Compound, Symmetry, Case, Functional, WF [eV]
In (indium), -, "film with its surfaces parallel to the (110) planes, around 10 Å in thickness", DFT-PBEsol, 3.76
CuTiSn, P63mc, "(10-10) surface, 3.8 Å film", DFT-PBE, 4.53
RhIrO4(010) surface, "Cmmm, #65", film 12.9 angstroms in thickness, PW91, 6.33
CsCl-type ruthenium aluminide(110) surface, -, film 10.6 angstroms in thickness, DFT-PBEsol, 4.81